Simulation summary

[MN12-L] MgSiO3 (C2/m): calculated VBM–CBM gap = 5.81 eV; vs measured: MgSiO3 (enstatite, Pbca): band gap 8.8 eV (300 K, normal-incidence specular reflectance)
[DSH+SOC] Au2CsF8Rb (Imm2, #44): calculated VBM–CBM gap = 7.81 eV